Simulation summary

Sc substituting for one Si atom at a depth of 3.3 Å in Ni/Si-terminated NiSi(010), axes b < a < c by rev-vdW-DF2 (remark: this method missed its lab check on pure metals) -> ΔE_sub (Sc from Sc(s), Si to Si(s)) -0.02 eV, ΔE_seg (this site minus the equivalent site at 5.0 Å depth) -0.32 eV
reactant complex of the gas-phase abstraction Ni(tmeda)Cl2 + F → Ni(CH3N(CH2)CH2CH2N(CH3)CH3)Cl2 + HF, doublet; tmeda: tetramethylethylenediamine by ωB97X-D3(BJ) (remark: spin-contaminated) -> ΔS(298 K, 1 bar) relative to separated reactants -153.6 J/(mol K), additional inter-reactant Ni–F bond distance 1.81 angstrom, Mayer bond order of the additional Ni–F bond between the two reactants 0.68, Σq_Hirshfeld (atoms of reactant 1) 0.30 e, total spin population on the atoms of the first reactant 0.99
Sb2Te3 (R-3m), tetradymite structure, in tension along [2-1-10], other stresses relaxed by r2SCAN+rVV10 (remark: past the first instability in r2SCAN+rVV10) -> transverse strain perpendicular to the loading direction and to [01-10] at 7.5% tensile strain -3.4 %, transverse strain perpendicular to the loading direction and to [01-10] at 10% tensile strain -4.6 %, transverse strain perpendicular to the loading direction and to [01-10] at 12.5% tensile strain -6.0 %, transverse strain perpendicular to the loading direction and to [01-10] at 13.8% tensile strain -6.9 %, transverse strain perpendicular to the loading direction and to [01-10] at 15% tensile strain -7.7 %, transverse strain perpendicular to the loading direction and to [01-10] at 17.5% tensile strain -8.9 %
bilayer of a-Al2O3 on top of a-In3GaZn2O8, O atom (bonded to 1 H at 0.96 Å, 1 Al at 1.91 Å and 1 In at 2.11 Å; bonded to the added H; 0.6 Å into the amorphous In3GaZn2O8 from the interface) at an In vacancy with added 2 H (charge -1; 2.0 Å into the amorphous In3GaZn2O8 from the interface) in a stack by HSE06 (remark: one small model of the interface) -> IAO partial charge on O in the ground state -0.80 e
oxygen-modified germanium (100) (starting surface: clean, p(2×2) asymmetric dimers, amount added: 1.6 atoms/nm²), recoil ejection of GeO from the surface, kick along the outward normal to the group GeO as a whole with ligands that it shared with its neighbours, which has 3 Ge-Ge, 1 Ge-O and 1 O-Ge bonds to the surface and whose Ge lies 0.82 Å below the highest atom, 1.28 nm² cell at 0 K, one trajectory after a recoil of 6.565 eV by r2SCAN molecular dynamics -> sum of the sphere-projected local magnetic moments on the GeO at 14.96 fs 0.00 μB, sum of the sphere-projected local magnetic moments on the GeO at 30.94 fs 0.00 μB, sum of the sphere-projected local magnetic moments on the GeO at 51.82 fs 0.07 μB, sum of the sphere-projected local magnetic moments on the GeO at 75.73 fs 0.07 μB, sum of the sphere-projected local magnetic moments on the GeO at 101.35 fs 0.15 μB, sum of the sphere-projected local magnetic moments on the GeO at 135.63 fs 0.00 μB
Al(CH3)3 adsorbed on the I-precovered (5.2 nm⁻²), Al/Sc-terminated Al3Sc(111) surface, 1.16 nm² cell by RPBE//rev-vdW-DF2 (remark: the same calculation in rev-vdW-DF2 missed its lab check on clean surfaces) -> adsorption energy E_ads (negative = bound) 0.43 eV
beta-Ga2O3 (C2/m), Ca on Ga's site next to interstitial Ga, charge +1, spin 1/2, on the Ga site with 6 O at a mean 2.00 Å, about C1 symmetry, nucleus: O with 4 Ga at 1.90 to 2.11 Å, 2.92 Å from the atom with the most spin by PBEsol on HSE06 geometries (remark: this charge is never the stable one) -> Fermi contact hyperfine coupling a_iso of ¹⁷O -76.0 MHz, ¹⁷O dipolar hyperfine coupling T (A∥ = a_iso + 2T) -8.30 MHz, e²qQ/h for ¹⁷O -1.88 MHz, spin-up minus spin-down electron count in the atom's Voronoi cell 0.063 electrons
reaction H2* + I* → HI* + H* on Sc/Si-terminated ScSi(010) (axes c < a < b) by harmonic transition-state theory on rev-vdW-DF2 (remark: this method missed its lab check on barriers) -> log10 of the forward rate constant in site⁻¹ s⁻¹ at 200 °C and unit coverages -8.0, log10 of the forward rate constant in site⁻¹ s⁻¹ at 300 °C and unit coverages -4.6, log10 of the forward rate constant in site⁻¹ s⁻¹ at 400 °C and unit coverages -2.3, base-10 logarithm of the per-site reverse rate constant in s⁻¹ at 300 °C and unit coverages 12.1
bixbyite In2O3, N_{O}-V_{In} pair, on the In site with 6 O neighbours at a mean 2.19 Å, net spin 1 μB at charge +1 and 2 μB at charge 0, in a metastable form at charge +1 by DD-r2SCAN (remark: one charge is never the lowest (negative U)) -> transition level ε(+1/0) measured from the VBM 2.12 eV, transition level ε(+1/0) measured down from the CBM 1.40 eV
amorphous InGaZnO4 (cooled at 3 K/ps), O atom (bonded to 1 In and 2 Ga; 2.65 Å from the defect) at interstitial H (charge -1; as H on metal; nearest metals Zn at 1.6 Å, Ga at 1.7 Å, Zn at 3.0 Å, Ga at 3.2 Å and In at 3.3 Å) by r2SCAN (remark: not checked against measurements; a learned potential made the glass; usually not the lowest form at this charge; without the cell's charged background, about 0.2 eV higher per unit of positive charge; with the core hole its sign may differ) -> initial-state O 1s core-level shift (CLS) from the mean O binding energy in the defect-free film 0.08 eV, O 1s binding energy shift in the initial-state approximation, relative to the same atom without the defect 0.02 eV
Cl_i in a-In-Ga-O (In:Ga = 1:2), at a site where it rests at charge -1 as a chloride ion, with Cl bonded to Ga at 2.45 Å, In at 2.84 Å, In at 2.99 Å, Fermi level at the conduction band minimum, against ½Cl2 by DD-PBE0 (remark: a learned potential made the glass; not checked against measurements; one site in one model; includes a lasting rearrangement of the glass) -> E^f (q = -1) -1.14 eV
one Pb atom on substrate-free monolayer 1H-MoS2 with an isolated O_S point defect in the top S sublayer, where it lands from below by r2SCAN+rVV10 (remark: this method missed its lab check) -> Δz from the sheet mid-plane (positive upward) -4.26 angstrom
MoN (Pnma), B_{i}, another low site, B next to 3 N, 1.65 Å from the nearest ideal N site by r2SCAN -> shortest B-N interatomic distance 1.56 angstrom
AlN, Mg_{Al}-Mg_{Al} pair, in its lowest form at each charge by HSE06 (remark: a charge isn't stable at this strain; not checked against measurements) -> E_form(ε_biax = +2%) − E_form(ε_biax = 0), (001) plane, q = +1, EF = EV -435 meV
HfS2 (P-3m1), 1T polytype, in shear on (0001) along [2-1-10], other stresses relaxed by r2SCAN+rVV10 (remark: not checked against measurements; the indices depend on the axes' setting, which may be turned 180° about c from the usual one) -> engineering shear strain at peak shear stress 8.4 %
hydroxyl-terminated α-Al2O3(0001) at a bridging OH coverage of 15.3 nm⁻², C atom (in C4H10AlO2; bonded to 3 H and C; one of 2 alike) of the adsorbed product of the step O-AlMe(OiPr)* + H2O2 → O-Al(OMe)(OiPr)* + H2O (earlier: AlMe2(OiPr) monomer binds at O-H and loses Me as CH4), coverage 0.73 per nm² by r2SCAN ΔSCF on r2SCAN+rVV10 geometries (remark: not checked against measurements; the product may have lower forms) -> C 1s XPS chemical shift vs. C bonded to 3 H and one C in gaseous Me2Al(OiPr) -1.41 eV, initial-state part of the C 1s shift (relative to C bonded to 3 H and C in gaseous AlMe2(OiPr)) -0.72 eV, final-state part of the C 1s core-level shift relative to C bonded to 3 H and C in gas-phase AlMe2(OiPr) -0.69 eV